Calculated properties

CoNi2Zn [P4/mmm]
functional: PBEsol+DMFT
largest local d moment surviving at long times in the paramagnet: 1.126 Bohr magnetons
largest instantaneous d-electron local moment: 1.693 Bohr magnetons
quasiparticle mass renormalisation: 2.506

orthorhombic FePd6Ni2 [#69]
functional: PBEsol+DMFT
largest local d moment surviving at long times in the paramagnet: 2.989 Bohr magnetons
largest instantaneous d-electron local moment: 3.106 Bohr magnetons

tetragonal ScV2Ga4 [#139], under 8 GPa pressure
functional: PBEsol+DMFT
largest local d moment surviving at long times in the paramagnet: 0.236 Bohr magnetons
largest instantaneous d-electron local moment: 1.884 Bohr magnetons
quasiparticle mass renormalisation: 1.228

Ni3Co4Al [P4/mmm]
functional: PBEsol+DMFT
largest local d moment surviving at long times in the paramagnet: 0.901 Bohr magnetons
largest instantaneous d-electron local moment: 1.623 Bohr magnetons
quasiparticle mass renormalisation: 2.362

cubic Ti3As [#223]
functional: PBEsol+DMFT
largest local d moment surviving at long times in the paramagnet: 0.272 Bohr magnetons
largest instantaneous d-electron local moment: 1.675 Bohr magnetons
quasiparticle mass renormalisation: 1.250

trigonal BaRhSO6 [#149], [0001], [11-20] shear strain component = +0.75%
functional: PBEsol+DMFT
largest local d moment surviving at long times in the paramagnet: 0.772 Bohr magnetons
largest instantaneous d-electron local moment: 1.399 Bohr magnetons

cubic Ru2FeAl [#225]
functional: PBEsol+DMFT
remark: not the ground state
largest local d moment surviving at long times in the paramagnet: 2.506 Bohr magnetons
largest instantaneous d-electron local moment: 2.763 Bohr magnetons

BaCaCo2Si2 [P4mm]
functional: PBEsol+DMFT
largest local d moment surviving at long times in the paramagnet: 0.079 Bohr magnetons
largest instantaneous d-electron local moment: 1.350 Bohr magnetons
quasiparticle mass renormalisation: 1.122